formula & system & functional & remark & a-axis Born effective charge averaged over the O atoms [e] & mean Born charge of oxygen in the b direction [e] & mean Z*$_{cc}$(O) [e] \\
\hline
anatase TiO$_2$ with 1 Ti replaced by Hf in a supercell of 8 formula units & (101) film at -2% biaxial strain, space group Cm, the ideal anatase cell's axes & PBEsol on r2SCAN+rVV10 geometries & not checked against measurements & -3.06 & -3.28 & -2.75 \\
SrHfO$_3$ perovskite & P21/c film in (111) orientation, strained -2% along both in-plane directions, a ≤ b ≤ c in the pseudocubic basis & PBEsol on r2SCAN+rVV10 geometries & not checked against measurements & -2.74 & -2.74 & -2.74 \\
SrTiO$_3$ perovskite & (110) epilayer with 0% biaxial strain, sp. gr. R3c, pseudocubic a ≤ b & PBEsol on r2SCAN+rVV10 geometries & not checked against measurements; its symmetry isn't settled & -3.24 & -3.23 & -3.24 \\
perovskite SrSnO3 & (111) film at +2% biaxial strain, space group P21/c, pseudocubic axes a ≤ b ≤ c & PBEsol on r2SCAN+rVV10 geometries & not checked against measurements & -2.28 & -2.28 & -2.27 \\
rutile TiO2 with 2 Nd for Ti and 1 O vacancy in 16 formula units & lowest arrangement found, stress-free, space group P1, the ideal rutile cell's axes a ≤ b & PBEsol on r2SCAN+rVV10 geometries & not checked against measurements; the rutile cell is partly reconstructed; the rutile cell can't hold a distortion that may lower it & -2.73 & -2.78 & -3.25 \\
TiO$_2$ in the rutile structure with Sc on 2 of the Ti sites and 1 O site left vacant in 8 formula units & epitaxial (110) film at -2% biaxial strain, lowest in energy of the configurations tested, Imm2, referred to ideal rutile axes, a ≤ b & PBEsol on r2SCAN+rVV10 geometries & not checked against measurements; for one orientation of the dopants & -2.64 & -2.64 & -3.06 \\
SrTiO$_3$ (perovskite, 8 f.u. cell, 2 La in place of Sr, 2 Ga in place of Ti) & one quasi-random cell, stress-free, space group Amm2, pseudocubic axes a ≤ b ≤ c & PBEsol on r2SCAN+rVV10 geometries & not checked against measurements; its symmetry isn't settled & -3.00 & -2.98 & -2.98 \\
SrTiO$_3$ (perovskite, 4 f.u. cell, 1 La in place of Sr, 1 Al in place of Ti) & lowest arrangement found, (110) film at -2% biaxial strain, space group Pm, pseudocubic axes a ≤ b & PBEsol on r2SCAN+rVV10 geometries & not checked against measurements; for one orientation of the dopants; its symmetry isn't settled & -2.95 & -2.95 & -2.94 \\
perovskite SrTiO$_3$ with 1 In and 1 Nb both substituting for Ti per 4 formula units & most favorable arrangement found, cell and ions relaxed, space group P1, referred to pseudo-cubic axes a ≤ b ≤ c & PBEsol on r2SCAN+rVV10 geometries & not checked against measurements & -2.81 & -2.82 & -2.89 \\
rutile TiO2 with 2 Y for Ti and 1 O vacancy in 8 formula units & lowest arrangement found, stress-free, space group Imm2, the ideal rutile cell's axes a ≤ b & PBEsol on r2SCAN+rVV10 geometries & not checked against measurements & -2.60 & -2.60 & -2.99 \\
RP Sr$_4$Ti$_3$O$_{10}$ & (001) film clamped to the lattice of SrRuO3, space group I4/mmm, the ideal Ruddlesden-Popper cell's axes a ≤ b & PBEsol on r2SCAN+rVV10 geometries & not checked against measurements & -3.12 & -3.12 & -2.94 \\
rutile TiO2 with 1 Mg for Ti and 1 O vacancy in 8 formula units & lowest arrangement found, (001) film at 0% biaxial strain, space group Cm, the ideal rutile cell's axes a ≤ b & PBEsol on r2SCAN+rVV10 geometries & not checked against measurements & -2.72 & -2.72 & -3.15 \\